First-principles data

Task: estimate the TPSS result for SbBN2 (#187).
Answer: calculated bandgap energy 0.00 eV